Computed values

Compound; Space group; Case; Theory; Remark; Result
interstitial O near the interface of amorphous HfO2 on amorphous In2O3; -; 1.1 Å into the amorphous In2O3 from interface 2, bonded to 2 In + 1 O at charge +2, bonded to 1 Hf + 3 In at charge -2; HISS; "one site in one model; includes a wider rearrangement of the stack; the defect moves or rebonds away from this site; not converged with the cell's size; its depth differs with its charge; the same calculation in HSE06 missed its lab check"; E_t − E_v (+2/0), a-In₂O₃ 1.87 eV
amorphous In-Ga oxide (In:Ga = 2:1); -; "In atom (bonded to 6 O; 3.30 Å from the defect) at an O vacancy (charge +2; the missing O was bonded to 3 Ga; nearest metals Ga at 2.2 Å, Ga at 2.5 Å, Ga at 2.6 Å, Ga at 2.8 Å and Ga at 3.1 Å)"; HSE06 on r2SCAN geometries; "such values missed their lab check, which had only other elements; a learned potential made the glass; the structure isn't a minimum in HSE06; the sign means little, as η is near 1"; ¹¹⁵In NMR quadrupolar coupling parameter C_Q -164 MHz
silicon (100)-(2×1) surface, dimer dangling bonds each saturated by one H; -; "reaction Si-H* + Ni(iPr-amd)2 → Si-Ni(iPr-amd)* + HiPr-amd (ligand exchange on a hydrogen-ended surface; iPr-amd = N,N'-diisopropylacetamidinato), 1.18 nm² slab cell"; r2SCAN+rVV10; -; "zero-point vibrational energy (ZPVE) correction to the adsorption energy of the reactant before it reacts 0.03 eV; ZPE correction to the reaction energy, separated reactants → separated products 0.15 eV"
W_i in a-SiCN:H ([H] = 21 at.%); -; cell average, taking the minimum-energy configuration from each cell; HSE06 on r2SCAN geometries; "not checked against measurements; the glass is a bond-switching model; the guest binds to a flaw of the glass in some cells"; "charge-state transition level (+3/+2) referenced to the VBM 0.59 eV; charge-state transition level (+2/+1) referenced to the VBM 0.77 eV; charge-state transition level (+1/0) referenced to the VBM 1.20 eV"
F-43m AlP with [Be_Al] = 1.5×10²¹ cm⁻³ (6.25% of Al sites); -; periodic charge-neutral doping, pristine r2SCAN lattice constants, SOC not included; r2SCAN; the same calculation in HSE06 missed its lab check; calculated E_g(doped) − E_g(undoped), taken between host-like band edges -0.013 eV
the gas-phase protolysis SiH2(OCH3)2 + H2 → SiH3OCH3 + CH3OH; -; -; transition-state theory with Eckart tunneling on ωB97M-V//ωB97X-D3(BJ); this method missed its lab check on rates; "common logarithm of the high-pressure limiting rate coefficient in cm³ molecule⁻¹ s⁻¹ at 100 °C -42.2; common logarithm of the high-pressure limiting rate coefficient in cm³ molecule⁻¹ s⁻¹ at 200 °C -35.8; common logarithm of the high-pressure limiting rate coefficient in cm³ molecule⁻¹ s⁻¹ at 300 °C -31.7; common logarithm of the high-pressure limiting rate coefficient in cm³ molecule⁻¹ s⁻¹ at 400 °C -28.7"
hydroxylated α-cristobalite SiO₂(101) (single silanols, 4.9 OH/nm²); -; "band of the C-C stretch of CH3 bonded to C (the lower in wavenumber of 2 such; one mode per cell) at the reacting site after the step O-H* + Ru(EtCp)(dmpd) → O-Ru(dmpd)* + EtCpH (dmpd = 2,4-dimethylpentadienyl), lateral cell size 1.6 nm²"; r2SCAN+rVV10; the product may have lower forms; "d_avg of the bonds involved in the stretching mode 1.503 Å; bond-projected interatomic force constant in Cartesian coordinates 19.8 eV/Å²; band composition (share of the assigned motion) 50 %"
GaAl3P4; P-43m; Rh on Al's site, an ordered alloy; r2SCAN; the spin is unsure; "unpaired-spin count for q = +2 0.0; unpaired-spin count for q = +1 1; unpaired-spin count for q = -1 3; local magnetic moment on the Rh atom in charge state +1, within its PAW sphere 0.38 Bohr magnetons; local magnetic moment on the Rh atom in charge state -1, within its PAW sphere 1.35 Bohr magnetons"
initially bare tetragonal SrTiO3(001), SrO-ended, after replacing 2.5 O per nm² by S; -; lateral cell area of 1.21 nm²; r2SCAN+rVV10; -; "Bader charge averaged over added S bonded to 4 Sr and 1 Ti -1.45 e; mean d(S–Ti) for added S coordinated to 4 Sr and 1 Ti 2.800 Å; average S–Sr bond distance of added S atoms bonded to 4 Sr and 1 Ti 2.902 Å"
cubic Y₂O₃; Ia3̄; pair made of Al incorporated on the Y sublattice and F incorporated on the O sublattice, energetically preferred configuration in each charge state; r2SCAN; "the supercell may bias an open shell's anisotropy; not checked against measurements"; "algebraically smallest eigenvalue of P_ij, the elastic dipole tensor, in the 0 charge state (positive if the crystal expands) -12.7 eV; intermediate eigenvalue of the elastic dipole tensor in charge state 0 (positive for lattice expansion) -9.2 eV; largest eigenvalue of the defect force-dipole tensor at charge 0 (positive when the defect expands the lattice) -7.3 eV"
surface reaction Si₃H₈* → SiH₃SiH₂SiH₂* + H* on the (111) face of NiSi with mixed Ni–Si termination and 1.9 preadsorbed OCH(CH3)CH2N(CH3)2 per nm²; -; 1.54 nm² cell, dmap: 1-dimethylamino-2-propoxide; rev-vdW-DF2; "not checked against measurements; an adsorbed state may be short-lived; it may split as it lands; the layer rearranges into a lower form than its reference; the layer has a lower arrangement that the search missed"; ΔE_rxn (species adsorbed separately) -1.16 eV
the aqueous oxidation of the Si-C bond of Si(OSiH3)(OH)2-CH3 (a cluster model of a low-k organosilicate) by H2SO5; -; 3 further explicit waters, etchant at 1 mol/L, its parts already together, multistep oxidation; LC-ωPBE-D3(BJ)/SMD//B3LYP-D4; this method missed its lab check; "ΔG of the reactant complex vs. separated reactants (25 °C) 9.9 kJ mol⁻¹; G_rel of the Si–O bond-forming, H-transfer transition state TS1 (25 °C, zero at separated reactants) 73.8 kJ mol⁻¹; free energy of the adduct intermediate relative to the isolated reactants at 25 °C 73.8 kJ mol⁻¹; Gibbs energy of the second transition state relative to the separated reactants (C-O forms, Si-C breaks, O-O breaks and 2 H transfers, 25 °C) 174.2 kJ/mol; G(product complex) − G(separated reactants) at 25 °C -336.3 kJ mol⁻¹"